Simulation summary

With r2SCAN, we obtain for Y3IrPdAgIn3 in P-6 an elastic constant (C11) of 141 GPa, an elastic constant (C12) of 63.7 GPa, an elastic constant (C13) of 76.7 GPa, an elastic constant (C33) of 111 GPa and an elastic constant (C44) of 52.5 GPa.

With r2SCAN, we obtain for Ta₃Rh₄Pd in Pmma, #51 a field gradient Vzz (Pd) of -5.64 ×10²¹ V/m², a field gradient's asymmetry (Pd) of 0.16, a quadrupole coupling size (Pd) of 90.0 MHz and a highest NQR line (Pd) of 26.9 MHz.

With r2SCAN, we obtain for Sc5Cu2Sb in I4/mcm a mean Bader charge (Sc) of 1.34 e, a mean Bader charge (Cu) of -2.09 e and a mean Bader charge (Sb) of -2.25 e.

Calculations on CsOH in Pnma, #62 with r2SCAN yield a formation energy of -1.41 eV per atom. In the lab, CsOH (Cmcm) shows a formation enthalpy of -97.2 kcal/mol (298 K).